Sc2MnRh3 [P-3m1]
functional: PBEsol+DMFT
largest lasting moment of a d shell in the paramagnet: 4.009 μB
largest instantaneous moment of a d shell: 4.103 μB

RbNaIrF$_{6}$ [No. 149]
functional: hybrid DFT (HSE06)
formation energy: -2.29 eV/atom

Hf$_{3}$TiSe$_{8}$, ultrathin sheet
functional: DFT (LDA)
electron affinity: 5.53 eV

NiAu3In [I4mm], +1% biaxial strain in the (100) plane
functional: DFT (r2SCAN)
density of states within about 0.2 eV of the Fermi level: 0.503 states/eV per atom
energy relative to the unstrained cell: 0.295 meV/atom
mean in-plane stress, positive in tension: 0.343 GPa